DFT results

PET-OMAD-S (machine-learned potential) gives a neutral Al vacancy in Zr3Co2PdAl3 (space group P31m) (27-atom cell, from the pure elements) a defect formation energy of 2.29 eV.

GGA-PBEsol predicts that neutral O$_\text{i}$ in Mn2 O3 Ra1 (space group C2/m) (relative to the pure elements, supercell of 36 atoms) has a defect formation energy of -2.25 eV.

r2SCAN+D3(BJ) gives neutral Te$_\text{i}$ in ordered GaTe$_{0.375}$Se$_{0.125}$S$_{0.5}$ (space group P1) (relative to the pure elements, supercell of 32 atoms) (remark: doubtful: it includes the strain energy of another functional's geometry) a defect formation energy of 1.94 eV.

r²SCAN predicts that neutral Va$_\text{Nb}$ in Nb1 Si1 (space group P2$_1$3) (32-atom host supercell, Si-rich regime) has a defect formation energy of 2.87 eV.

GGA-PBEsol gives neutral Va$_\text{Ir}$ (next to 10 Ir and 2 Pt) in Ir7 Pt1 (space group Fm$\bar{3}$m) (32-atom host supercell, Ir-rich regime) a defect formation energy of 1.52 eV.

r²SCAN predicts that neutral Va$_\text{Zn}$ (site 1 of 2) in Mg3 S5 Se1 Zn3 (space group Cm) (relative to the pure elements, supercell of 36 atoms) has a defect formation energy of 4.77 eV.

SevenNet-0 (machine-learned potential) predicts that neutral K$_\text{Ba}$ in Ba2 I1 K1 O6 (space group R$\bar{3}$) (relative to the pure elements, supercell of 30 atoms) has a defect formation energy of 3.75 eV.

TM predicts that a neutral In-on-Au antisite in AuInSn (space group F-43m) (24-atom cell, from the pure elements) (remark: doubtful: it includes the strain energy of another functional's geometry) has a defect formation energy of 0.89 eV.

OFR2 predicts that neutral Va$_\text{Au}$ in Au1 In1 Sn1 Zr1 (space group Pmmm) (relative to the pure elements, supercell of 32 atoms) (remark: doubtful: it includes the strain energy of another functional's geometry) has a defect formation energy of 0.92 eV.

r²SCAN predicts that neutral Ni$_\text{Zn}$ (next to 4 Fe and 8 Zn) in Fe1 Ni1 Zn2 (space group P4mm) (relative to the pure elements, supercell of 32 atoms) (remark: doubtful) has a defect formation energy of -0.18 eV.

LDA predicts that neutral Va$_\text{Cu}$ in Ca1 Cu6 O8 (space group Fm$\bar{3}$m) (relative to the pure elements, supercell of 30 atoms) (remark: doubtful: it includes the strain energy of another functional's geometry) has a defect formation energy of 3.11 eV.

HSE gives a neutral Pd vacancy in SrPdZnGa (space group R3m) (32-atom cell, from the pure elements) (remark: doubtful: it includes the strain energy of another functional's geometry) a defect formation energy of 1.92 eV.

GGA-PBEsol gives neutral Va$_\text{Mn}$ (next to 4 Ir and 4 Mn) in Al1 Ir1 Mn2 (space group F$\bar{4}$3m) (relative to the pure elements, supercell of 32 atoms) (remark: doubtful: the cells may be in different spin or electronic states, so their differences needn't come from the stated change) a defect formation energy of 3.34 eV.

HSE predicts that neutral Va$_\text{Ge}$ in ordered LaNiGe$_{0.5}$Si$_{0.5}$ (space group P$\bar{6}$m2) (relative to the pure elements, supercell of 24 atoms) (remark: doubtful: it includes the strain energy of another functional's geometry) has a defect formation energy of 2.59 eV.

r²SCAN gives a neutral C vacancy (site 2 of 2) in Si7C4Ge3 (space group R3) (42-atom cell, from the pure elements) a defect formation energy of 2.10 eV.

HSE gives a neutral Mo-on-W antisite in NbWMoCo5 (space group Amm2) (32-atom cell, from the pure elements) (remark: doubtful: it includes the strain energy of another functional's geometry) a defect formation energy of -0.06 eV.

PET-OMat-S (machine-learned potential) predicts that neutral Va$_\text{Zr}$ in zirconium carbosulfide MAX phase (space group P6$_3$/mmc) (relative to the pure elements, supercell of 32 atoms) has a defect formation energy of 4.19 eV.

GGA-PBEsol predicts that a neutral Rh-on-Ni antisite (next to 4 Nb, 4 Ni and 4 Rh) in Nb2Rh3Ni3 (space group Pmmm) (32-atom cell, from the pure elements) has a defect formation energy of -0.26 eV.

SevenNet-l3i5 (machine-learned potential) predicts that neutral Va$_\text{O}$ (site 3 of 4) in La4 O7 Rh1 (space group C2/m) (relative to the pure elements, supercell of 36 atoms) has a defect formation energy of 3.54 eV.

LDA gives a neutral Ni-on-Al antisite in NiAl6 (space group R-3) (63-atom cell, Ni-rich) (remark: doubtful: it includes the strain energy of another functional's geometry) a defect formation energy of -1.07 eV.

SCAN+rVV10 predicts that neutral Va$_\text{Mg}$ (11-fold site) in Mg5 Sn2 (space group C2/c) (28-atom host supercell, Mg-rich regime) (remark: doubtful: it includes the strain energy of another functional's geometry) has a defect formation energy of 0.50 eV.

vdW-DF-C09 gives neutral Sc$_\text{Zn}$ in Cr1 O4 Sc1 Zn1 (space group Imma) (relative to the pure elements, supercell of 28 atoms) (remark: doubtful: it includes the strain energy of another functional's geometry) a defect formation energy of -3.16 eV.

r2SCAN+D3(BJ)-ATM predicts that neutral Se$_\text{S}$ (site 2 of 3) in Cd6 S5 Se1 (space group C222) (relative to the pure elements, supercell of 24 atoms) has a defect formation energy of 0.24 eV.

r2SCAN+D3(BJ)-ATM+SOC gives a neutral W-on-Ru antisite (next to 2 Mo, 8 Ru and 2 W) in WMo3Ru12 (space group P-6m2) (48-atom cell, from the pure elements) (remark: doubtful: it includes the strain energy of another functional's geometry) a defect formation energy of 0.55 eV.